With r2SCAN+rVV10, we obtain for a surface Al atom (bonded to 3 O, and to Cl of the adsorbate; 0.1 Å below the adsorbate-free surface's top heavy atom) beside reacted HCl (split into Cl (on Al) and H (on O)) on bare amorphous Al2O3 (coverage 0.90 per nm²) (remark: one small patch, and a learned potential made the glass; other products may be lower) a d_min(Al–O) of 1.71 Å, a distance from Al to its farthest bonded O neighbor of 1.83 Å and a distance from surface Al to the bonded Cl atom of the adsorbate of 2.12 Å.